First-principles data

Crystal	Case	Functional	Remark	Result
CHF3(ads) on bare β-phase Si3N4(0001)	not dissociated, surface concentration 0.67E14 cm-2	r²SCAN+rVV10	not checked against measurements; the surface is metastable, as it has a lower form; at best metastable, as a reacted form is lower in r2SCAN+rVV10	adsorption energy (negative if bound) -0.95 eV
pyridine adsorbed on bare rutile TiO2(110)	not dissociated, surface concentration 0.87E14 cm-2	HSE06-D3//r²SCAN+rVV10	depends on the slab's thickness	adsorption energy (negative if bound) -1.60 eV
AlCl3 on an isolated h-BN monolayer (no support)	not dissociated, surface concentration 0.74E14 cm-2	HSE06-D3//r²SCAN+rVV10	not checked against measurements; counts from the monomer, though the vapour can be largely dimers	adsorption energy (negative if bound) -0.87 eV
Ru(EtCp)(dmpd) adsorbed on Ru(0001) precovered with 5.0 O per nm²	1.59 nm² cell, dmpd: 2,4-dimethylpentadienyl	rev-vdW-DF2	this method missed its lab check on clean surfaces	adsorption energy (negative if bound) -1.55 eV; change in adsorption energy from the clean surface (positive if weaker) -0.06 eV
pyridine adsorbed on bare α-quartz SiO2(0001), closed by siloxane bridges	not dissociated, surface concentration 0.70E14 cm-2	HSE06-D3//r²SCAN+rVV10	not checked against measurements	adsorption energy (negative if bound) -0.46 eV
adsorption structure of C2H6 on bare, non-hydroxylated α-Al2O3(0001)	not dissociated, surface concentration 0.73E14 cm-2	r²SCAN+rVV10 in VASP	-	adsorption energy (negative if bound) -0.53 eV
SiH4 adsorbed on the Mo(110) surface precovered with 8.9 × 10^14 Cl atoms/cm²	in-plane cell area 1.12 nm²	r²SCAN+rVV10//rev-vdW-DF2	the same calculation in rev-vdW-DF2 missed its lab check on clean surfaces; an adsorbed state may be short-lived; it may split as it lands	adsorption energy (negative if bound) -0.19 eV
adsorbed TiCl4 on fluorinated bixbyite-phase Y2O3(111) with a bridging F density of 3.1 nm⁻²	not dissociated, surface concentration 0.52E14 cm-2	RPA+rSE@PBEsol//r²SCAN+rVV10	not checked against measurements; partly dissociated, with a bond stretched by over 18%; a bond of the surface opens	adsorption energy (negative if bound) -2.88 eV
SiH3 adsorbed on hydroxylated m-HfO2(-111), 2.3 terminal + 2.3 bridging OH nm⁻²	not dissociated, surface concentration 0.76E14 cm-2	rev-vdW-DF2//r²SCAN+rVV10	not checked against measurements	adsorption energy (negative if bound) -0.86 eV
HI adspecies on the Si-terminated (011) surface of PtSi (cell axes b < a < c)	-	RPBE//rev-vdW-DF2	the same calculation in rev-vdW-DF2 missed its lab check; some starts fell apart, so it may be short-lived	adsorption energy (negative if bound) 0.12 eV
SiMe4 adsorbed on bare Ge(100), with buckled dimers (p(2×2))	not dissociated, surface concentration 0.78E14 cm-2	ωB97M-V//r²SCAN+rVV10	the same calculation in r2SCAN+rVV10 missed its lab check	adsorption energy (negative if bound) -0.58 eV
acetylacetone (enol) adsorbed on hydroxylated rutile SnO2(110), with 4.7 terminal OH and 4.7 bridging OH per nm²	not dissociated, surface concentration 0.78E14 cm-2	HSE06-D3//r²SCAN+rVV10	not checked against measurements; depends on the slab's thickness	adsorption energy (negative if bound) -0.79 eV